Calculated properties

With r²SCAN+rVV10, we obtain for amorphous Zn0.64Sn0.29Ga0.07O1.325 (remark: a learned potential made the glass) a minimum thermal conductivity κ_min at 300 K from the Cahill model of 0.95 W m⁻¹ K⁻¹, a high-temperature k_min from the Cahill model of 1.1 W m⁻¹ K⁻¹, a longitudinal speed of sound of 5.04 km/s and a transverse speed of sound of 2.55 km/s. Calculations on amorphous In60Sn24Si16 oxide with r²SCAN+rVV10 (remark: a learned potential made the glass) yield a minimum thermal conductivity κ_min at 300 K from the Cahill model of 0.90 W m⁻¹ K⁻¹, a high-temperature k_min from the Cahill model of 1.0 W m⁻¹ K⁻¹, a longitudinal speed of sound of 4.93 km/s and a transverse speed of sound of 2.50 km/s. With r²SCAN+rVV10, we obtain for amorphous La0.61Al0.39O1.5 (remark: a learned potential made the glass) a minimum thermal conductivity κ_min at 300 K from the Cahill model of 0.81 W m⁻¹ K⁻¹, a high-temperature k_min from the Cahill model of 0.89 W m⁻¹ K⁻¹, a longitudinal speed of sound of 4.85 km/s and a transverse speed of sound of 2.42 km/s. With r²SCAN+rVV10, we obtain for amorphous Ge13Sb14Te73 (remark: a learned potential made the glass; its conductivities tend to be high) a minimum thermal conductivity κ_min at 300 K from the Cahill model of 0.25 W m⁻¹ K⁻¹, a high-temperature k_min from the Cahill model of 0.25 W m⁻¹ K⁻¹, a longitudinal speed of sound of 2.29 km/s and a transverse speed of sound of 1.25 km/s. Calculations on amorphous Al0.43Si0.21Hf0.18Ta0.18O1.875 with r²SCAN+rVV10 (remark: a learned potential made the glass) yield a minimum thermal conductivity κ_min at 300 K from the Cahill model of 1.0 W m⁻¹ K⁻¹, a high-temperature k_min from the Cahill model of 1.1 W m⁻¹ K⁻¹, a longitudinal speed of sound of 5.24 km/s and a transverse speed of sound of 2.90 km/s. Calculations on amorphous Ta50Ti30Nb20 oxide with r²SCAN+rVV10 (remark: a learned potential made the glass) yield a minimum thermal conductivity κ_min at 300 K from the Cahill model of 0.81 W m⁻¹ K⁻¹, a high-temperature k_min from the Cahill model of 0.88 W m⁻¹ K⁻¹, a longitudinal speed of sound of 4.31 km/s and a transverse speed of sound of 2.38 km/s. With r²SCAN+rVV10, we obtain for amorphous Ge39Se54Te7 (remark: a learned potential made the glass; its conductivities tend to be high) a minimum thermal conductivity κ_min at 300 K from the Cahill model of 0.30 W m⁻¹ K⁻¹, a high-temperature k_min from the Cahill model of 0.30 W m⁻¹ K⁻¹, a longitudinal speed of sound of 2.44 km/s and a transverse speed of sound of 1.36 km/s. Calculations on amorphous Si0.65Mg0.35OxNy (N/(N+O) = 0.56) with r²SCAN+rVV10 (remark: a learned potential made the glass) yield a minimum thermal conductivity κ_min at 300 K from the Cahill model of 1.4 W m⁻¹ K⁻¹, a high-temperature k_min from the Cahill model of 2.0 W m⁻¹ K⁻¹, a longitudinal speed of sound of 8.46 km/s and a transverse speed of sound of 4.82 km/s. With r²SCAN+rVV10, we obtain for amorphous Al77Si23 oxide (remark: a learned potential made the glass) a minimum thermal conductivity κ_min at 300 K from the Cahill model of 1.4 W m⁻¹ K⁻¹, a high-temperature k_min from the Cahill model of 1.8 W m⁻¹ K⁻¹, a longitudinal speed of sound of 7.57 km/s and a transverse speed of sound of 4.24 km/s. Calculations on amorphous Ge23Se48Te29 with r²SCAN+rVV10 (remark: a learned potential made the glass; its conductivities tend to be high) yield a minimum thermal conductivity κ_min at 300 K from the Cahill model of 0.23 W m⁻¹ K⁻¹, a high-temperature k_min from the Cahill model of 0.24 W m⁻¹ K⁻¹, a longitudinal speed of sound of 2.11 km/s and a transverse speed of sound of 1.12 km/s. With r²SCAN+rVV10, we obtain for amorphous Ta0.4Hf0.28Al0.16Zr0.16O2.12 (remark: a learned potential made the glass) a minimum thermal conductivity κ_min at 300 K from the Cahill model of 0.92 W m⁻¹ K⁻¹, a high-temperature k_min from the Cahill model of 1.0 W m⁻¹ K⁻¹, a longitudinal speed of sound of 4.81 km/s and a transverse speed of sound of 2.56 km/s. With r²SCAN+rVV10, we obtain for amorphous Hf71Al29 oxide (remark: a learned potential made the glass) a minimum thermal conductivity κ_min at 300 K from the Cahill model of 1.0 W m⁻¹ K⁻¹, a high-temperature k_min from the Cahill model of 1.2 W m⁻¹ K⁻¹, a longitudinal speed of sound of 5.26 km/s and a transverse speed of sound of 2.78 km/s. Calculations on amorphous Si0.56Al0.35Zr0.09OxNy (N/(N+O) = 0.34) with r²SCAN+rVV10 (remark: a learned potential made the glass) yield a minimum thermal conductivity κ_min at 300 K from the Cahill model of 1.3 W m⁻¹ K⁻¹, a high-temperature k_min from the Cahill model of 1.7 W m⁻¹ K⁻¹, a longitudinal speed of sound of 7.64 km/s and a transverse speed of sound of 4.34 km/s. With r²SCAN+rVV10, we obtain for amorphous Ge14Sb33Se53 (remark: a learned potential made the glass; its conductivities tend to be high) a minimum thermal conductivity κ_min at 300 K from the Cahill model of 0.27 W m⁻¹ K⁻¹, a high-temperature k_min from the Cahill model of 0.27 W m⁻¹ K⁻¹, a longitudinal speed of sound of 2.31 km/s and a transverse speed of sound of 1.24 km/s. With r²SCAN+rVV10, we obtain for amorphous Si55B36Zr9 oxide (remark: a learned potential made the glass) a minimum thermal conductivity κ_min at 300 K from the Cahill model of 0.89 W m⁻¹ K⁻¹, a high-temperature k_min from the Cahill model of 0.99 W m⁻¹ K⁻¹, a longitudinal speed of sound of 4.82 km/s and a transverse speed of sound of 2.86 km/s. With r²SCAN+rVV10, we obtain for amorphous Si0.69P0.17Ca0.14O1.945 (remark: a learned potential made the glass) a minimum thermal conductivity κ_min at 300 K from the Cahill model of 1.0 W m⁻¹ K⁻¹, a high-temperature k_min from the Cahill model of 1.2 W m⁻¹ K⁻¹, a longitudinal speed of sound of 5.51 km/s and a transverse speed of sound of 3.29 km/s.